harmonic transition-state theory on optB88-vdW//rev-vdW-DF2 gives the surface reaction SiH$_2$OC(CH$_3$)(CHC(CH$_3$)(O))(ads) → SiHOC(CH$_3$)(CHC(CH$_3$)(O))(ads) + H(ads) on CsCl-type RuSi(110) with Ru/Si termination (remark: the same calculation in rev-vdW-DF2 missed its lab check on barriers) a log10 k$_{fwd}$ (s⁻¹) at 200 °C of 9.0, a log10 k$_{fwd}$ (s⁻¹) at 300 °C of 9.8, a log10 k$_{fwd}$ (s⁻¹) at 400 °C of 10.4 and a base-10 logarithm of the per-site reverse rate constant in s⁻¹ at 300 °C and unit coverages of 10.6.

HSE06 ΔSCF on r²SCAN+rVV10 geometries gives a Cl atom (bonded to Si) of intact adsorbed SiH2Cl2 on a-InGaZnO$_4$ functionalized with OH at 6.9 groups/nm² (surface coverage 0.86 nm⁻²) (remark: not checked against measurements; one small patch, and a learned potential made the glass; the surface is metastable, as it has a lower form; at best metastable, as a reacted form is lower) a Cl 2p3/2 binding energy minus that of Cl bonded to Si in gaseous SiH$_2$Cl$_2$ of -1.93 eV.

r²SCAN+rVV10 on rescaled PBEsol geometries predicts that the (5 5 -1) surface of RuAl (space group Pm-3m) (unreconstructed, vicinal to (110), second lowest-energy edge termination in PBEsol at midway chemical potentials, whose least coordinated atom is Ru with 7 neighbours, with 0.5 fewer Al atoms per period than the crystal and its terraces would have) (remark: not checked against measurements; run without spin, though a magnetic state lies lower) has a specific surface energy (chemical potentials midway between the pure elements' limits) of 3.10 J m⁻².

harmonic transition-state theory on rev-vdW-DF2 predicts that the reaction CpH* → (Cp)* + H* on Al-terminated θ-CuAl2(001) (remark: this method missed its lab check on barriers) has a log10 k$_{fwd}$ (s⁻¹) at 200 °C of 3.8, a log10 k$_{fwd}$ (s⁻¹) at 300 °C of 5.5, a log10 k$_{fwd}$ (s⁻¹) at 400 °C of 6.7, a base-10 logarithm of the per-site reverse rate constant in s⁻¹ at 300 °C and unit coverages of 6.5 and a log10 of the reactive uptake coefficient per gas-surface collision at T = 300 °C of -0.1.

DFT-r2SCAN predicts that a freestanding 1.71-nm-thick (100)-oriented thin film of PtAl intermetallic (space group P2$_1$3, #198) (14 atomic planes, top and bottom Al/Pt-terminated and truncated 0.92 Å above the next Al/Pt plane) has an optimized spacing between layers 1 and 2, counted from the top surface of 0.728 Å, an optimized spacing between layers 2 and 3, counted from the top surface of 1.618 Å and an optimized spacing between layers 3 and 4, counted from the top surface of 0.858 Å.

DFT-PBEsol gives monoclinic (P21/c) Hf0.5Zr0.5O2 with Lu on 3.12% of the cation sites and Ta on 3.12% of the cation sites (stress-free, one quasi-random Hf15Zr15LuTaO64 cell) (remark: not checked against measurements) a pseudocubic short-axis length of 5.113 Å, a pseudocubic lattice parameter b$_{pc}$, with a$_{pc}$ ≤ b$_{pc}$ ≤ c$_{pc}$ of 5.194 Å and a longest pseudocubic lattice parameter of 5.282 Å.

r²SCAN on r²SCAN+rVV10 geometries gives a surface O atom (bonded to Si, and to Si of the adsorbate; 0.3 Å below the adsorbate-free surface's top heavy atom; one of 2 alike) beside the adsorbed product of the step O-H* + O-Si(nPr)(OMe)2* → (O)2Si(nPr)(OMe)* + MeOH (earlier: Si(nPr)(OMe)3 binds at O-H and loses OMe as MeOH) on a-SiO$_2$ functionalized with OH at 4.1 groups/nm² (surface coverage 0.69 nm⁻²) (remark: one small patch, and a learned potential made the glass; the surface is metastable, as it has a lower form; the product may have lower forms) a ground-state q$_{Bader}$(O) of -1.61 e, a Bader atomic charge q(O) in the core-hole final state, hole charge counted of -0.90 e and a spread of initial-state O 1s binding-energy shifts over like sites (maximum minus minimum) of 0.22 eV.

DFT-HSE06 gives ScPdGa (space group Pnma) (r2SCAN structure, axes b < a < c) a Sharvin conductance per unit area through the (001) plane of 0.416 ×10¹⁵ S/m², a Sharvin conductance per unit area through the (100) plane of 0.645 ×10¹⁵ S/m², a Sharvin conductance per unit area through the (010) plane of 0.516 ×10¹⁵ S/m², a Sharvin conductance per unit area through the (110) plane of 0.610 ×10¹⁵ S/m², a Sharvin conductance per unit area through the (101) plane of 0.606 ×10¹⁵ S/m² and a Sharvin conductance per unit area through the (011) plane of 0.495 ×10¹⁵ S/m².

r²SCAN + T-matrix and Boltzmann transport gives Au at the In position in bixbyite In$_2$O$_3$ (In position of site symmetry S$_6$, defect charge +2, defect density 1E20/cm³, electron-phonon scattering not included) (remark: this method missed its lab check on dopants that give free carriers; the defect's scattering is probably a little low) an average phonon-defect scattering rate at 0.5 THz due to force-constant changes only of 0.036 ns⁻¹, an average phonon-defect scattering rate at 1 THz due to force-constant changes only of 0.48 ns⁻¹, an average phonon-defect scattering rate at 1.5 THz due to force-constant changes only of 2.1 ns⁻¹, an average phonon-defect scattering rate at 2 THz due to force-constant changes only of 6.1 ns⁻¹, an average phonon-defect scattering rate at 3 THz due to force-constant changes only of 28 ns⁻¹ and an average phonon-defect scattering rate at 4 THz due to force-constant changes only of 50 ns⁻¹.

DFT-PBEsol predicts that B at the coincidence interface of Ru(0001) with β-Si3N4(0001) (one solute atom per 1.58 nm², matched at 25:3 surface cells, rotated by 30°, Si3N4 strained by 2.6% and 2.6%) (remark: the same calculation in r2SCAN missed its lab check; an idealized interface, with no sites tried inside the Si3N4) has a ΔW$_{sep}$ per solute atom (Rice-Wang), solute on the Ru fracture surface, negative for embrittlement of 0.63 eV.

r²SCAN (VASP) predicts that Ge-site N substitution at the I3 (T2) fault lying in the (0001) plane of Ge (space group P6$_3$/mmc, #194) (net charge +1, measured from its energy on the bulk site) (remark: not checked against measurements; the charge may not stay on the guest) has a site energy ΔE in a hexagonal (ABA) stacking environment, 1.2 Å from the central plane of the planar defect of -0.002 eV, an E$_{site}$ at d = 2.1 Å from the fault center (cubic layer) of -0.002 eV, an E$_{site}$ at d = 4.5 Å from the fault center (cubic layer) of -0.006 eV, a site energy ΔE in a hexagonal (ABA) stacking environment, 5.3 Å from the central plane of the planar defect of 0.018 eV and a site energy ΔE in a hexagonal (ABA) stacking environment, 11.1 Å from the central plane of the planar defect of 0.002 eV.

transition-state theory on r²SCAN+rVV10 gives the reaction Si-N + CH3OH → Si-OCH3 + H-N of one molecule with one Si-N bond in hydrogenated amorphous silicon carbonitride (SiCN:H) with 39% H (modelled as Si36N22C28H54) (at one 1.72 Å bond picked as typical, with the attacked Si bonded to 2 N and 2 C, and the leaving N to 3 Si at angles of 113° and 121° to the bond) (remark: not checked against measurements; the glass is a bond-switching model; may be several orders of magnitude too high; the attacked bond doesn't fully break; no tunnelling or back reaction) a lg k at 25 °C (rate constant k in s⁻¹, reactant molecule already beside the bond) of -25.3 and a log10 of the reaction rate per bond in s⁻¹ at 25 °C, in equilibrium with the gas at 1 bar of -25.3.

RPBE//rev-vdW-DF2 predicts that the reaction SiF2(CH3)2* → SiF(CH3)2* + F* on Mo(110) has an apparent activation energy relative to the gas-phase reactant of 1.23 eV.

scalar-relativistic Hartree-Fock gives a single gas-phase pair of neutral As and Hg atoms (lowest state found, impact parameter b = 0, vs. E$_{cm}$) (remark: not checked against measurements) a distance of closest approach r$_0$ at E = 1000 eV of 0.690 Å and a distance of closest approach r$_0$ at E = 3000 eV of 0.508 Å.

PBEsol on r²SCAN geometries gives [100](010) slip in TiAl$_3$ intermetallic (space group I4/mmm, #139) (interplanar spacing 1.91 Å at the slip plane) (remark: not checked against measurements) an unstable SFE with out-of-plane relaxation only of 2240 mJ/m².

rev-vdW-DF2//r²SCAN+rVV10 predicts that the etch step NF3(g) → 2 F (each on 1 W) + NF (on 1 O) (NF3 breaking its N-F bond) on bare monoclinic WO3(001) (1.08 nm² cell) (remark: not checked against measurements) has an E$_{ads}$ of the reactant prior to reaction (more negative = stronger binding) of -0.31 eV and an E(product) − E(separated reactants) of -1.93 eV.

ωB97M-V//r²SCAN+rVV10 gives bis(ethylcyclopentadienyl)ruthenium adsorbed on a full inhibitor layer of bis(dimethylamino)dimethylsilane (bound by SiMe2(NMe2)2 + H* → SiC4H12N* + C2H7N; 1.8 per nm²) on amorphous Al$_2$O$_3$ with 7.2 OH per 100 Å² of surface (in-plane cell area 1.11 nm²) (remark: not checked against measurements; one patch of a glass that a learned potential made; the slab has a lower form) an E$_{ads}$ of the molecule (negative = bound) of -0.81 eV.

transition-state theory on r²SCAN+rVV10 predicts that the reaction O-H* + Ru(chd)(CO)3 → O-Ru(CO)3(chd·H)* (Ru(chd)(CO)3 = tricarbonyl(1,3-cyclohexadiene)ruthenium) on native oxide of molybdenum, modeled as amorphous MoO$_3$ with 4.1 OH per nm² (lateral cell area 1.46 nm², under 10 Pa of gas) (remark: this method missed its lab check on sticking probabilities; an electron probably moves on adsorption; one patch of a glass that a learned potential made; the product can fall back, so it assumes a further step that takes 1 s; with estimated vibrations) has a base-10 logarithm of the per-site net rate in s⁻¹ at 150 °C, assuming no competing reactions of -1.4, a base-10 logarithm of the per-site net rate in s⁻¹ at 250 °C, assuming no competing reactions of -3.9, a base-10 logarithm of the per-site net rate in s⁻¹ at 350 °C, assuming no competing reactions of -5.6 and a base-10 logarithm of the per-site net rate in s⁻¹ at 450 °C, assuming no competing reactions of -6.8.

DFT-HSE06 gives a Si dangling bond (backed by three Si, a model of the Pb1 centre) near the interface of SiO$_2$ on Si(001), model 4 (0.8 angstroms inside the silicon from interface 2) (remark: one site in one model) a net spin magnetic moment in charge state +1 of 0.00 μB, a nearest-neighbor distance of the Si atom, to Si, charge state +1 of 2.327 Å and an IAO partial charge on Si (charge state +1) of 0.16 e.

ωB97M-V//r²SCAN+rVV10 gives the etch step *Zn + *OH + HCl(g) → *Zn-Cl + H2O(g) (HCl turning OH into H2O) on hydroxylated wurtzite ZnO(0001), with 5.6 bridging OH per nm² (1.08 nm² slab cell) (remark: not checked against measurements; the polar slab has an unscreened field) a net reaction energy including product desorption, relative to the separated reactants of -1.07 eV, a minimum ΔE$_{rxn}$ over the sites sampled (separated reactants → separated products) of -1.24 eV, an energy of reaction from the isolated reactants to the adsorbed products, without desorption of -2.08 eV and a ΔE$_{des}$ of the gaseous product of 1.02 eV.

PBEsol ΔSCF on HSE06 geometries gives an O atom (bonded to 2 Si at 1.61 to 1.67 Å with an angle of 134°; 3.0 Å from the defect's centre; 1.4 Å into the amorphous SiO2 from the interface) at a Si dangling bond (backed by two Si and one Ge, a centre of the Pb family) with B in place of the Si (charge -1; spin moment 1 μB; 1.1 Å into the Si0.5Ge0.5 from the interface) in a stack of film of SiO$_2$ on (001) Si$_{0.5}$Ge$_{0.5}$ fully strained to Si (remark: atoms' shifts narrowly missed their lab check; one small model of the interface; the alloy is an ordered stand-in) an initial-state (IS) core-level shift ΔE$_{IS}$ of O 1s, with the mean binding energy inside the defect-free amorphous SiO$_2$ taken as zero of -0.45 eV and a core-hole screening part of the oxygen 1s XPS peak shift from the mean position inside the defect-free amorphous SiO$_2$ layer of -0.88 eV.

DFT-HSE06 predicts that Nb on Ga's site in wurtzite GaN (space group P63mc) (charge +2) (remark: from a small supercell, whose images affect the defect strongly) has a Nb self-force constant along the softest principal axis of 32.8 eV/Å², a Nb self-force constant in the principal direction of intermediate stiffness of 37.3 eV/Å² and an on-site force constant of Nb along the stiffest direction of 37.3 eV/Å².

RPBE//rev-vdW-DF2 gives the elementary step Ir(CH$_2$CHCH$_2$)(CO)$_3$* → Ir(CH$_2$CHCH)(CO)$_3$* + H* on the Si-terminated (011) surface of IrSi (axes b < a < c) (remark: this method puts whole depositions too far uphill) a ΔE$_{rxn}$ (species adsorbed separately) of 0.42 eV.

LAK on r²SCAN geometries predicts that an In atom (bonded to 4 O; 3.60 Å from the defect) at interstitial H (charge -1; as H on metal; nearest metals Ga at 1.7 Å, Zn at 2.0 Å, Zn at 2.4 Å, Zn at 2.8 Å and Zn at 3.2 Å) in non-crystalline In–Ga–Zn oxide with [In]:[Ga]:[Zn] = 2:1:3 (remark: such values missed their lab check, which had only other elements; a learned potential made the glass; usually not the lowest form at this charge; the sign means little, as η is near 1) has a ¹¹⁵In quadrupolar coupling constant C_Q of -205 MHz.

transition-state theory on RPBE//r²SCAN+rVV10 gives the reaction N (adatom) + Sb (top layer) → N (top layer) + Sb (adatom) (an adatom's exchange into the top layer) on clean Si(001)-2×1 terminated by a monolayer of Sb (in-plane supercell area 2.36 nm²) (remark: not checked against measurements) a base-10 logarithm of the rate constant (s⁻¹) at 400 °C, with an intermediate as the initial state of 9.4, a base-10 logarithm of the rate constant (s⁻¹) at 600 °C, with an intermediate as the initial state of 10.1, a base-10 logarithm of the rate constant (s⁻¹) at 800 °C, with an intermediate as the initial state of 10.6 and a base-10 logarithm of the rate constant (s⁻¹) at 1000 °C, with an intermediate as the initial state of 10.9.

DFT-PBEsol gives the band of the antisymmetric Al-N stretch of NH bonded to three Al (mixed with the skeletal bend at NH bonded to three Al; one mode per cell) at the reacting site after the step N-H* + HfCl4 → N-HfCl3* + HCl on (NH$_2$ + H)/AlN(10$\bar{1}$0) at full coverage (one NH$_2$ atop each surface Al, one H atop each surface N) (0.9 nm² per periodic cell) (remark: not checked against measurements; the product may have lower forms; less sure, as it couples to atoms that were held; rough, from few k-points) an absolute IR intensity A per cell (E ∥ surface, both directions summed) of 130 km/mol.

r²SCAN+rVV10 gives N$_2$O on hydroxylated bixbyite Y$_2$O$_3$(111) with 3.1 bridging OH per nm² (associative (non-dissociative) adsorption at 0.52 nm⁻²) a deformation energy of the surface of 0.02 eV, an adsorbate strain energy (distortion/interaction analysis) of 0.00 eV, an interaction energy between the distorted adsorbate and distorted surface of -0.41 eV, a nonlocal vdW term of the adsorption energy of -0.18 eV, an adsorption-induced change in zero-point energy of 0.02 eV and a harmonic wavenumber of the highest-frequency adsorbate mode of 2338 cm^-1.

DFT-HSE06 predicts that Cu at the Si position in sinoite (Si$_2$ON$_2$) (remark: this method missed its lab check on levels) has a zero-phonon line for electron capture in charge state -1 of 3.99 eV, a relaxation energy E$_{rel}$ (electron capture, initial charge -1) of 0.70 eV, an average phonon energy for electron capture in charge state -1 of 111 meV, a lower limit of the Huang-Rhys parameter for electron capture at q = -1 of 6.3, a classical ΔE$_b$ for nonradiative electron capture at charge -1 of 3.89 eV and an emission peak energy for radiative electron capture in charge state -1 of 3.29 eV.

PBE0-D3(BJ)//ωB97X-D3(BJ) predicts that the gas-phase dissociative ionization e⁻ + TaCl4(OSiMe3) → TaCl3(OSiMe3) + Cl⁺ + 2 e⁻ (remark: not checked against measurements) has a reaction threshold energy from thermochemistry at 0 K of 16.97 eV.

LAK on r²SCAN geometries gives an In atom (bonded to 6 O; 3.53 Å from the defect) at an O vacancy holding two H (charge 0; as two H on metals; the missing O was bonded to 2 In and 2 Ga; nearest metals Ga at 2.1 Å, In at 2.1 Å, Ga at 2.2 Å, In at 2.5 Å and Ga at 3.3 Å) in amorphous In-Ga-O with In:Ga = 3:1 (remark: such values missed their lab check, which had only other elements; a learned potential made the glass) a ¹¹⁵In quadrupolar coupling constant C_Q of -109 MHz.

PBE0-D3(BJ)/SMD//B3LYP-D4 with no outer waters gives ligand exchange between [TaF$_4$(OH)$_2$]⁻ and HF yielding [TaF$_5$(OH)]⁻ and H$_2$O in aqueous solution (remark: not checked against measurements, and ωB97M-V/SMD's mean absolute error on binding constants is 8.1 log units) a base-10 logarithm of the equilibrium constant at 25 °C of 7.7.

PBEsol on r²SCAN+rVV10 geometries gives the 180° domain wall on the (10$\bar{1}$0) plane in wurtzite Zn$_{0.833}$Be$_{0.167}$O (inversion boundary IDB* with zigzag structure, one sample of random alloy disorder on 216 sites) (remark: not checked against measurements) a domain wall energy of 167 mJ/m² and an average Peierls-type barrier for one-step motion of a flat domain wall of 280 mJ/m².